GaAl2PSb2 in P3m1 by MVS → orientationally averaged effective hole mass (harmonic average) 0.252 mₑ